According to Boltzmann equation in r2SCAN+rVV10, CsPSO6 in P21/m (temperature: 300) has an average κL at 300 K (BTE, r2SCAN) of 2.41 W/mK.
According to Boltzmann equation in r2SCAN, RaIn2Po4 in I422, tetragonal (temperature: 300) has an average κL at 300 K (BTE, r2SCAN) of 0.73 W/mK, a lattice thermal conductivity along the least conductive direction at 300 K (BTE, r2SCAN) of 0.49 W/mK, a κph anisotropy ratio (max/min, 300 K, r2SCAN-BTE) of 2.43, an average phonon linewidth-to-frequency ratio at 300 K from the Boltzmann transport equation with r2SCAN of 2.3 % and an off-diagonal share of the lattice thermal conductivity at 300 K from r2SCAN Boltzmann transport of 7 %.
According to Boltzmann equation in r2SCAN+rVV10, RbNaCdSe2 in I-4m2, tetragonal (temperature: 300) has an average κL at 300 K (BTE, r2SCAN) of 1.05 W/mK, a lattice thermal conductivity along the least conductive direction at 300 K (BTE, r2SCAN) of 0.66 W/mK, a κph anisotropy ratio (max/min, 300 K, r2SCAN-BTE) of 1.89, an average phonon linewidth-to-frequency ratio at 300 K from the Boltzmann transport equation with r2SCAN of 3.1 % and an off-diagonal share of the lattice thermal conductivity at 300 K from r2SCAN Boltzmann transport of 6 %.